DFT results

According to r²SCAN ΔSCF, a Zn atom (neighbours O at 1.80, 1.88 and 2.20 Å; nearest metal Zn at 2.90 Å; 2.41 Å from the defect) at an O vacancy (charge +2; the missing O was bonded to 2 Ga and 3 Zn; nearest metals Zn at 2.1 Å, Ga at 2.2 Å, Zn at 2.4 Å, Zn at 2.4 Å and Ga at 2.8 Å) in a-InGaZnO₄ at a low density of 5.53 g/cm³ (remark: not checked against measurements; a learned potential made the glass; includes a lasting rearrangement of the glass; without the cell's charged background, about 0.2 eV higher per unit of positive charge) has a XPS chemical shift ΔE_b of the Zn 2p level relative to its mean in the defect-free film of 0.94 eV. At the transition-state theory on r²SCAN+rVV10 level, the reaction O-H* + SiMe(NMe2)3 → O-SiMe(NMe2)2* + HNMe2 (SiMe(NMe2)3 = tris(dimethylamino)(methyl)silane) on methylated amorphous SiO₂ as a model for SiOCH, with 2.8 Si–CH₃ nm⁻² and 1.4 OH nm⁻² (1.45 nm² cell, gas at 10 Pa) (remark: this method missed its lab check on sticking probabilities; one patch of a glass that a learned potential made; the slab may have a lower form) shows a common logarithm of the net per-site reaction rate in s⁻¹ at 150 °C, competition from other reactions ignored of -2.0, a common logarithm of the net per-site reaction rate in s⁻¹ at 250 °C, competition from other reactions ignored of -2.4, a common logarithm of the net per-site reaction rate in s⁻¹ at 350 °C, competition from other reactions ignored of -2.6 and a common logarithm of the net per-site reaction rate in s⁻¹ at 450 °C, competition from other reactions ignored of -2.7. At the RPBE-D3//r²SCAN+rVV10 level, Si(nPr)Cl3 adsorbed on hydroxylated monoclinic HfO2(-111), with 2.3 terminal OH and 2.3 bridging OH per nm² (coverage 0.76 per nm², reacted: split into SiC3H7Cl2 (on Hf and O) and Cl (on Hf), 1 Si-Cl bond opened) (remark: not checked against measurements; other products may be lower) shows a reactive adsorption energy E_ads vs. gas-phase adsorbate (more negative = stronger binding) of -2.03 eV. At the ωB97M-V//r²SCAN+rVV10 level, TiCl4 adsorbed on a full inhibitor layer of acetylacetone (enol) (bound by Hacac + NH2* → C5H7O2* + NH3; 3.4 per nm²) on amorphous Si₃N₄, surface groups: 4.3 NH₂/nm² + 4.3 NH/nm² (1.16 nm² cell) (remark: not checked against measurements; one patch of a glass that a learned potential made; the slab has a lower form) shows a ΔE_ads for the molecularly adsorbed state (negative = stable) of -1.01 eV. According to r²SCAN+rVV10, W(NtBu)2(NMe2)2 adsorbed on bare Mo(110) (coverage 0.65 per nm², intact) (remark: partly dissociated, with a bond stretched by over 18%; at best metastable, as a reacted form is lower in r2SCAN+rVV10) has a net atoms-in-molecules (Bader) charge on the adsorbate of -1.37 e and a Δφ upon adsorption of -1.44 eV. According to transition-state theory on rev-vdW-DF2//r²SCAN+rVV10, the reaction Ru(tmm)(CO)3 → Ru(tmm)(CO)2* + CO* (Ru(tmm)(CO)3 = tricarbonyl(trimethylenemethane)ruthenium) at a full inhibitor layer of hexanethiol (bound by HexSH → C6H13S* + ½ H2; 5.6 per nm²), less one molecule per cell, on bare TiN(100) (1.78 nm² cell, gas at 10 Pa) (remark: not checked against measurements; a higher saddle may lie on the way; from a constrained structure, not a true saddle; its electronic state is in doubt; with estimated vibrations) has a log k (base 10, k in s⁻¹) for the surface reaction from the adsorbed state at 250 °C of -13.3. According to PBE0-D3(BJ)//ωB97X-D3(BJ), the gas-phase dissociation ZrCl2(NEtMe) → ZrCl2 + NEtMe (remark: not checked against measurements) has a BDE(0 K) of 4.00 eV. At the HSE06 on r²SCAN geometries level, an O atom (neighbours Ga at 1.85 Å (which has 4 O), Ga at 1.88 Å (5 O), Ga at 2.12 Å (6 O); 2.18 Å from the defect) at an O vacancy (charge +1; the missing O was bonded to 4 Ga; nearest metals Ga at 1.7 Å, Ga at 2.1 Å, Ga at 2.2 Å, Ga at 2.3 Å and Ga at 3.3 Å) in amorphous Ga₂O₃ (remark: not checked against measurements; a learned potential made the glass; this form is never the stable one in HSE06) shows an isotropic ¹⁷O hyperfine constant a_iso of -72.4 MHz, a ¹⁷O hyperfine principal value (smallest in magnitude) of -60.1 MHz, a ¹⁷O hyperfine coupling A_yy (intermediate-magnitude principal value) of -60.9 MHz and a largest-magnitude principal value of the ¹⁷O hyperfine tensor of -96.1 MHz. According to harmonic transition-state theory on rev-vdW-DF2, the dissociation of adsorbed CH₂ICHO into adsorbed CH₂ICO and H on Ru(0001) (remark: this method missed its lab check on barriers; a reactant or product has no intact minimum; further bonds break past the saddle) has a base-10 logarithm of the forward reaction rate constant in s⁻¹ at 200 °C of 13.0, a base-10 logarithm of the forward reaction rate constant in s⁻¹ at 300 °C of 13.1, a base-10 logarithm of the forward reaction rate constant in s⁻¹ at 400 °C of 13.1 and a log10 of the reactive sticking coefficient at 300 °C of 0.0. At the rev-vdW-DF2 level, MoO₂Cl on the Si-terminated tetragonal MoSi₂(112) surface at an initial O coverage of 12.1 atoms/nm² (1.24 nm² cell) (remark: the surface itself rearranges; the layer rearranges into a higher form than its reference, and a lower one may exist; the layer has a lower arrangement that the search missed; may include a further rebuilding of the surface) shows a net QTAIM charge on the adsorbate of -1.80 e, a work function shift upon adsorption of 0.28 eV and a highest harmonic vibrational frequency of the adsorbate of 720 cm⁻¹. At the r²SCAN ΔSCF on r²SCAN+rVV10 geometries level, a C atom (in C4F5; bonded to 2 C, and to Si of the surface) of reacted hexafluorobutadiene (split into C4F5 (on Si) and F (on Si)) on H-terminated Si(100)-(2×1) (one H per dimer atom) (coverage 0.85 per nm²) (remark: its lab check passed, but had no case like this; other products may be lower) shows a C 1s binding energy (referenced to the vacuum level of the adsorbate-free surface, calibrated to one measured line) of 289.48 eV. At the PBE0-D3(BJ)/SMD//B3LYP-D4 level, OH⁻-mediated Si–O bond scission in the SiO₂ model cluster Si(OSiH₃)₂F-OSiH₃ in water (3 further explicit waters, etchant at 1 mol/L, associative path) (remark: this method missed its lab check) shows a Gibbs free energy of association of the separated reactants into the reactant complex at 25 °C of 38.0 kJ/mol, a ΔG_IM relative to the sum of the isolated reactants (adduct intermediate, T = 25 °C) of -18.5 kJ/mol, a Gibbs energy of the Si–O cleavage transition state (TS2) at 25 °C measured from the reactants at infinite separation of 26.4 kJ/mol and a Gibbs free energy of the product complex relative to the separated reactants at 25 °C of -20.0 kJ/mol. According to r²SCAN with spin–orbit coupling + Boltzmann transport with a constant mean free path, Ir₃ScB (Pm3̄m) (r2SCAN structure) (remark: the same calculation in r2SCAN missed its lab check) has an effective carrier density derived from the magnitude of the averaged Hall coefficient at 295 K of 13.5 ×10²² cm⁻³ and a μ_H/λ at 295 K (mean free path λ in nm) of 0.329 cm2/V·s. At the ωB97M-V/SMD//B3LYP-D4 level, the first transition state in the aqueous oxidation of the Si-Si bond of Si(OH)3-SiH3 (a cluster model of silicon) by H2O2 (2 further explicit waters, etchant at 1 mol/L, multistep oxidation; at this point: Si-O forms and 2 H transfers) shows a Wiberg bond index of the Si–Si bond to the leaving group of 0.83, an IAO net charge q(Si) of the central atom of 1.52 e, an IAO-derived partial atomic charge on the Si being displaced of 0.26 e and a WBI of the forming Si–O bond of 0.46. At the PBE0-D3(BJ)//ωB97X-D3(BJ) level, the gas-phase dissociative electron attachment e⁻ + RhH(CO)4 → RhH(CO)3⁻ + CO (remark: not checked against measurements) shows a thermochemical reaction threshold ΔE(0 K) of -0.39 eV. At the DFT-r2SCAN level, C on Al's site next to interstitial H in α-Al2O3 (R-3c) (charge 0) shows a Bader charge of one Al atom 3.6 Å from the defect center of 2.51 e.